First-principles data

crystal  space group  case  functional  remark  result
CHC adsorbed on the (100) face of CoSi terminated by both cobalt and silicon and already bearing 16.2 silicon adatoms per square nanometer  -  1.17 nm² of surface per periodic cell  rev-vdW-DF2  the surface itself rearranges; the layer rearranges into a lower form than its reference; the layer is metastable  shortest C–Si bond length between adsorbate and surface 1.81 Å; shortest C–Co bond length between adsorbate and surface 2.31 Å; r(C–C) within the adsorbate 1.51 Å; C-H bond length of the adsorbed species 1.10 Å
copper (Cu)  Fm-3m  (110) surface, outermost Cu atom of a relaxed 1×1 slab, thickness 16.4 Å, interlayer spacing 1.26 Å at the cleavage plane  DFT-r2SCAN  -  atomic displacement along the outward surface normal from the bulk-truncated position -0.10 Å; in-plane displacement from the bulk position 0.00 Å; Bader charge 0.00 e; nearest-neighbor Cu-Cu distance 2.446 Å
gas-phase bond cleavage in C2H5⁺ yielding neutral H and a rearranged isomer of CH3CH⁺  -  parent molecule: ethyl radical  ωB97M-V//ωB97X-D3(BJ)  not checked against measurements  dissociation energy D_0 3.77 eV
gaseous GeI4  -  name: germanium tetraiodide  ωB97M-V without VV10//ωB97X-D3(BJ)  -  μ 0.01 D
Re-doped 2H-MoSe2 (P63/mmc, 12.5% of Mo sites substituted, 2.0×10²¹ cm⁻³)  -  layered bulk, neutral dopants in a periodic supercell, undoped r2SCAN+rVV10 lattice parameters, without SOC  LAK on r²SCAN+rVV10 geometries  the same calculation in HSE06 missed its lab check  cc component of the optical mass tensor for undoped host bands rigidly filled to the same electron density 0.782 m_e; optical effective mass for E ⊥ c (pure host, rigid bands, equal electron count) 0.795 m_e
Al  Fm-3m  Se on Al's site  RPBE + defect scattering theory  -  residual resistivity increase per at.% of defects, dilute limit 3.05 μΩ cm per at.%
C vacancy near the interface of SiO2 on 4H-SiC(11-20)  -  0.8 Å into the 4H-SiC from interface 2, at a site bonded to 1 O + 3 Si  DFT-HSE06  one site in one model; the defect moves or rebonds away from this site; includes a wider rearrangement of the stack; this method missed its lab check; includes rebonding  mass-weighted structural difference between the equilibrium geometries in charge states +2 and 0 9.5 amu^½ Å
OSiO/CoAl(110) with mixed Al/Co termination  -  -  rev-vdW-DF2  this method missed its lab check  formation energy relative to H2O(g), SiH4(g) and H2(g) -2.40 eV
the gas-phase reaction WO(OiPr)4 → W(O)H(OiPr)3 + Me2CO  -  -  ωB97M(2)//PBE0-D3(BJ)  not checked against measurements  enthalpy of activation at 298 K (one step) 171.9 kJ/mol
diamond cubic silicon  -  substitutional Cd atom (Cd_Si), charge -1, spin 1/2, about Cs symmetry, nucleus: Cd with 4 Si at 2.48 to 2.61 Å, part of the defect, 2.61 Å from the atom with the most spin  DFT-HSE06  sensitive to the k-mesh; the isotropic part lacks core polarization  principal ¹¹¹Cd hyperfine value (smallest in size) -4.87 MHz; principal ¹¹¹Cd hyperfine value (middle in size) 210 MHz; principal ¹¹¹Cd hyperfine value (largest in size) 213 MHz
elementary step BF2* + * → BF* + F* on Ru(0001)  -  -  rev-vdW-DF2  not checked against measurements  ΔE_r (each adsorbed species calculated separately) 0.15 eV
Si3Ge in the P-4m2 structure with 2.08% substitution of Ge by Ga (2.5×10²⁰ cm⁻³)  -  ordered alloy, periodic dopants in charge state q = 0, undoped lattice parameters from r2SCAN, w/o SOC  LAK on r²SCAN geometries  not checked against measurements  energy difference between the valence band edge and the Fermi level (E_v − E_F) 0.152 eV; height of the conduction-band minimum (CBM) above the Fermi energy 1.042 eV